DFT results

At the harmonic transition-state theory on rev-vdW-DF2 level, N loss from TiNF* to give TiF* and N* on N/Ti-terminated TiN(100) (remark: this method missed its lab check on barriers) shows a log10 of the forward rate constant in s⁻¹ at 200 °C of -19.5, a log10 of the forward rate constant in s⁻¹ at 300 °C of -13.9, a log10 of the forward rate constant in s⁻¹ at 400 °C of -10.0 and a log₁₀(k_−1/s⁻¹), reverse step, per site with θ = 1 for each reacting adsorbate, T = 300 °C of 10.6. According to harmonic transition-state theory on optB88-vdW//rev-vdW-DF2, the reaction CH2CNCH* + O* → CHCNCH* + OH* on the Ir(111) surface (remark: the same calculation in rev-vdW-DF2 missed its lab check on barriers) has a log10 k_fwd (s⁻¹ per site, unit coverages) at 200 °C of 1.7, a log10 k_fwd (s⁻¹ per site, unit coverages) at 300 °C of 3.7, a log10 k_fwd (s⁻¹ per site, unit coverages) at 400 °C of 5.1 and a log₁₀(k_−1/s⁻¹), reverse step, per site with θ = 1 for each reacting adsorbate, T = 300 °C of 4.3. According to harmonic transition-state theory on rev-vdW-DF2, the reaction Al(N(CH3)2)2(Cp)* → Al(N(CH3)2)2* + (Cp)* on Al/Sc-terminated Al3Sc(111) (remark: this method missed its lab check on barriers) has a log10 of the forward rate constant in s⁻¹ at 200 °C of 11.5, a log10 of the forward rate constant in s⁻¹ at 300 °C of 12.0, a log10 of the forward rate constant in s⁻¹ at 400 °C of 12.3, a log₁₀(k_−1/s⁻¹), reverse step, per site with θ = 1 for each reacting adsorbate, T = 300 °C of 2.5 and a log10 of the reaction probability per incident gas molecule at 300 °C of 0.0. At the harmonic transition-state theory on r²SCAN+rVV10//rev-vdW-DF2 level, CH3CH(CH2)CH3 transfer from adsorbed CpAl(CH3CH(CH2)CH3)2 to the Al/Ir-terminated IrAl(110) surface to leave adsorbed CpAl(CH3CH(CH2)CH3) (remark: the same calculation in rev-vdW-DF2 missed its lab check on barriers) shows a log10 of the forward rate constant in s⁻¹ at 200 °C of 9.0, a log10 of the forward rate constant in s⁻¹ at 300 °C of 9.7, a log10 of the forward rate constant in s⁻¹ at 400 °C of 10.2, a log₁₀(k_−1/s⁻¹), reverse step, per site with θ = 1 for each reacting adsorbate, T = 300 °C of 5.8 and a log10 of the reaction probability per incident gas molecule at 300 °C of 0.0. At the harmonic transition-state theory on r²SCAN+rVV10//rev-vdW-DF2 level, SiCl3* dissociation to SiCl2* and Cl* on NiSi(010) with mixed Ni/Si termination (indexed with b < a < c) (remark: the same calculation in rev-vdW-DF2 missed its lab check on barriers) shows a log10 of the forward rate constant in s⁻¹ at 200 °C of 10.9, a log10 of the forward rate constant in s⁻¹ at 300 °C of 11.1, a log10 of the forward rate constant in s⁻¹ at 400 °C of 11.2 and a log₁₀(k_−1/s⁻¹), reverse step, per site with θ = 1 for each reacting adsorbate, T = 300 °C of 3.4. According to harmonic transition-state theory on RPBE//rev-vdW-DF2, the fragmentation SiCl3CH3(a) → CH3(a) + SiCl3(a) on (210)-oriented TiSi with silicon termination (axis convention b < c < a) (remark: a lower path, on which other bonds change too, may exist; the reactant is unbound in this method, so this means little) has a log10 of the forward rate constant in s⁻¹ at 200 °C of -12.6, a log10 of the forward rate constant in s⁻¹ at 300 °C of -8.3 and a log10 of the forward rate constant in s⁻¹ at 400 °C of -5.2. At the harmonic transition-state theory on RPBE//rev-vdW-DF2 level, the reaction Ta(NH)* → Ta* + NH* on N-terminated ε-TaN(10-11) (remark: the saddle has no imaginary mode on a rigid slab; the barrier may be far too high, as the path may not begin at the reactant's lowest pose) shows a log10 of the forward rate constant in s⁻¹ at 200 °C of 0.4, a log10 of the forward rate constant in s⁻¹ at 300 °C of 2.6, a log10 of the forward rate constant in s⁻¹ at 400 °C of 4.1 and a log₁₀(k_−1/s⁻¹), reverse step, per site with θ = 1 for each reacting adsorbate, T = 300 °C of 7.3. At the harmonic transition-state theory on RPBE//rev-vdW-DF2 level, Rh(CH2CHCH2)* dissociation to Rh(CH2CCH2)* + H* on Si-terminated RhSi(011), a MnP-type structure indexed with b < a < c (remark: the barrier may be too low, as DFT didn't follow the whole path) shows a log10 of the forward rate constant in s⁻¹ at 200 °C of 0.4, a log10 of the forward rate constant in s⁻¹ at 300 °C of 2.8, a log10 of the forward rate constant in s⁻¹ at 400 °C of 4.5 and a log₁₀(k_−1/s⁻¹), reverse step, per site with θ = 1 for each reacting adsorbate, T = 300 °C of 10.9. At the harmonic transition-state theory on rev-vdW-DF2 level, the reaction CH3NH2* → CH3* + NH2* on Al-terminated RuAl(100) (remark: this method missed its lab check on barriers; the program warned about an electronic state) shows a log10 of the forward rate constant in s⁻¹ at 200 °C of -4.2, a log10 of the forward rate constant in s⁻¹ at 300 °C of -1.1 and a log10 of the forward rate constant in s⁻¹ at 400 °C of 1.1. At the harmonic transition-state theory on RPBE//rev-vdW-DF2 level, the reaction Al(CH3CH(CH2)CH3)3* + Ni(tmeda)Cl2* → Al(CH3CH(CH2)CH3)3Cl* + Ni(tmeda)Cl* on Al/Ni-terminated NiAl(110) (tmeda: tetramethylethylenediamine) (remark: only an estimate, as no saddle converged) shows a log10 k_fwd (s⁻¹ per site, unit coverages) at 200 °C of 0.4, a log10 k_fwd (s⁻¹ per site, unit coverages) at 300 °C of 2.3, a log10 k_fwd (s⁻¹ per site, unit coverages) at 400 °C of 3.6 and a log₁₀(k_−1/s⁻¹), reverse step, per site with θ = 1 for each reacting adsorbate, T = 300 °C of -2.1. According to harmonic transition-state theory on rev-vdW-DF2, the loss of one H atom from adsorbed CHNH to the Mo(321) surface, leaving CNH* and H* (remark: this method missed its lab check on barriers) has a log10 of the forward rate constant in s⁻¹ at 200 °C of 9.0, a log10 of the forward rate constant in s⁻¹ at 300 °C of 9.8, a log10 of the forward rate constant in s⁻¹ at 400 °C of 10.3 and a log₁₀(k_−1/s⁻¹), reverse step, per site with θ = 1 for each reacting adsorbate, T = 300 °C of 5.0. According to harmonic transition-state theory on RPBE//rev-vdW-DF2, the detachment of HN(CH3)2 from the Mo center of Mo(HN(CH3)2)(NH2)* yielding Mo(NH2)* and HN(CH3)2* on the Mo/N termination of β-Mo2N(001) has a log10 of the forward rate constant in s⁻¹ at 200 °C of 2.4, a log10 of the forward rate constant in s⁻¹ at 300 °C of 4.3, a log10 of the forward rate constant in s⁻¹ at 400 °C of 5.5 and a log₁₀(k_−1/s⁻¹), reverse step, per site with θ = 1 for each reacting adsorbate, T = 300 °C of 8.3. At the harmonic transition-state theory on optB88-vdW//rev-vdW-DF2 level, transfer of the P(CH3)3 ligand from adsorbed Cu(P(CH3)3) to the Cu(111) surface, giving Cu* and P(CH3)3* (remark: the same calculation in rev-vdW-DF2 missed its lab check on barriers) shows a log10 of the forward rate constant in s⁻¹ at 200 °C of 5.0, a log10 of the forward rate constant in s⁻¹ at 300 °C of 6.3, a log10 of the forward rate constant in s⁻¹ at 400 °C of 7.2 and a log₁₀(k_−1/s⁻¹), reverse step, per site with θ = 1 for each reacting adsorbate, T = 300 °C of 8.0. According to harmonic transition-state theory on rev-vdW-DF2, the loss of one H atom from adsorbed CHCHCHCHCHCH to the Rh(111) surface, leaving CHCHCHCHCHC* and H* (remark: this method missed its lab check on barriers) has a log10 of the forward rate constant in s⁻¹ at 200 °C of 10.4, a log10 of the forward rate constant in s⁻¹ at 300 °C of 10.9, a log10 of the forward rate constant in s⁻¹ at 400 °C of 11.3 and a log₁₀(k_−1/s⁻¹), reverse step, per site with θ = 1 for each reacting adsorbate, T = 300 °C of 8.0. According to harmonic transition-state theory on r²SCAN+rVV10//rev-vdW-DF2, the reaction H2* + O* → OH* + H* on Ru(10-11) (remark: the same calculation in rev-vdW-DF2 missed its lab check on barriers) has a log10 k_fwd (s⁻¹ per site, unit coverages) at 200 °C of 1.7, a log10 k_fwd (s⁻¹ per site, unit coverages) at 300 °C of 3.6, a log10 k_fwd (s⁻¹ per site, unit coverages) at 400 °C of 4.9 and a log₁₀(k_−1/s⁻¹), reverse step, per site with θ = 1 for each reacting adsorbate, T = 300 °C of 2.1. At the harmonic transition-state theory on RPBE//rev-vdW-DF2 level, the reaction H2O* + O* → 2 OH* on Mo/Si-terminated tetragonal MoSi2(110) (remark: a lower minimum lies just before the saddle) shows a log10 k_fwd (s⁻¹ per site, unit coverages) at 200 °C of 9.0, a log10 k_fwd (s⁻¹ per site, unit coverages) at 300 °C of 9.4 and a log10 k_fwd (s⁻¹ per site, unit coverages) at 400 °C of 9.7. At the harmonic transition-state theory on r²SCAN+rVV10//rev-vdW-DF2 level, the TaBr5* + AlI3* → AlBrI3* + TaBr4* step on the (110) surface of Al3Ta with Al termination (remark: the same calculation in rev-vdW-DF2 missed its lab check on barriers; further bonds break past the saddle) shows a log10 k_fwd (s⁻¹ per site, unit coverages) at 200 °C of 2.4, a log10 k_fwd (s⁻¹ per site, unit coverages) at 300 °C of 4.1 and a log10 k_fwd (s⁻¹ per site, unit coverages) at 400 °C of 5.4. According to harmonic transition-state theory on optB88-vdW//rev-vdW-DF2, CHCHCCHCHC* dissociation into CCHCHC* and C2H2* on W(110) (remark: the same calculation in rev-vdW-DF2 missed its lab check on barriers) has a log10 of the forward rate constant in s⁻¹ at 200 °C of 9.1, a log10 of the forward rate constant in s⁻¹ at 300 °C of 9.8, a log10 of the forward rate constant in s⁻¹ at 400 °C of 10.3 and a log₁₀(k_−1/s⁻¹), reverse step, per site with θ = 1 for each reacting adsorbate, T = 300 °C of -0.5. According to harmonic transition-state theory on optB88-vdW//rev-vdW-DF2, the reaction HCHO* → CH2* + O* on Si-terminated ZrSi2(021) (axes c < a < b) (remark: the same calculation in rev-vdW-DF2 missed its lab check on barriers) has a log10 of the forward rate constant in s⁻¹ at 200 °C of 6.7, a log10 of the forward rate constant in s⁻¹ at 300 °C of 7.8, a log10 of the forward rate constant in s⁻¹ at 400 °C of 8.6, a log₁₀(k_−1/s⁻¹), reverse step, per site with θ = 1 for each reacting adsorbate, T = 300 °C of -6.0 and a log10 of the reaction probability per incident gas molecule at 300 °C of 0.0. According to harmonic transition-state theory on r²SCAN+rVV10//rev-vdW-DF2, the conversion of Al(CH3CH(CH2)CH3)3* and TiF4* to Al(CH3CH(CH2)CH3)3F* and TiF3* on aluminum-terminated γ-TiAl(110) (remark: the same calculation in rev-vdW-DF2 missed its lab check on barriers; a lower path, on which other bonds change too, may exist; a much lower path may exist; the slab's lower magnetic state isn't used; further bonds break past the saddle) has a log10 k_fwd (s⁻¹ per site, unit coverages) at 200 °C of -11.0, a log10 k_fwd (s⁻¹ per site, unit coverages) at 300 °C of -6.5 and a log10 k_fwd (s⁻¹ per site, unit coverages) at 400 °C of -3.4. According to harmonic transition-state theory on optB88-vdW//rev-vdW-DF2, the reaction SiH2Cl2* → SiH2Cl* + Cl* on Si-terminated TaSi2(10-12) (remark: the same calculation in rev-vdW-DF2 missed its lab check on barriers) has a log10 of the forward rate constant in s⁻¹ at 200 °C of 9.5, a log10 of the forward rate constant in s⁻¹ at 300 °C of 10.0, a log10 of the forward rate constant in s⁻¹ at 400 °C of 10.4, a log₁₀(k_−1/s⁻¹), reverse step, per site with θ = 1 for each reacting adsorbate, T = 300 °C of 5.4 and a log10 of the reaction probability per incident gas molecule at 300 °C of -0.7. At the harmonic transition-state theory on rev-vdW-DF2 level, the reaction Co(CH2CHCH)* → Co* + CH2CHCH* on Si-terminated CoSi2(111) (remark: this method missed its lab check on barriers; the barrier may be too low, as DFT didn't follow the whole path) shows a log10 of the forward rate constant in s⁻¹ at 200 °C of 5.7, a log10 of the forward rate constant in s⁻¹ at 300 °C of 7.0, a log10 of the forward rate constant in s⁻¹ at 400 °C of 7.9 and a log₁₀(k_−1/s⁻¹), reverse step, per site with θ = 1 for each reacting adsorbate, T = 300 °C of 7.7. At the harmonic transition-state theory on r²SCAN+rVV10//rev-vdW-DF2 level, the reaction SiICH3* → CH3* + SiI* on Si-terminated Mo3Si(110) (remark: the same calculation in rev-vdW-DF2 missed its lab check on barriers) shows a log10 of the forward rate constant in s⁻¹ at 200 °C of -3.4, a log10 of the forward rate constant in s⁻¹ at 300 °C of -0.6, a log10 of the forward rate constant in s⁻¹ at 400 °C of 1.4 and a log₁₀(k_−1/s⁻¹), reverse step, per site with θ = 1 for each reacting adsorbate, T = 300 °C of 1.8. At the harmonic transition-state theory on r²SCAN+rVV10//rev-vdW-DF2 level, the loss of one H atom from adsorbed C2H4 to the Co(0001) surface, leaving CH2CH* and H* (remark: the same calculation in rev-vdW-DF2 missed its lab check on barriers) shows a log10 of the forward rate constant in s⁻¹ at 200 °C of 7.3, a log10 of the forward rate constant in s⁻¹ at 300 °C of 8.3, a log10 of the forward rate constant in s⁻¹ at 400 °C of 9.0, a log₁₀(k_−1/s⁻¹), reverse step, per site with θ = 1 for each reacting adsorbate, T = 300 °C of 8.8 and a log10 of the reaction probability per incident gas molecule at 300 °C of 0.0.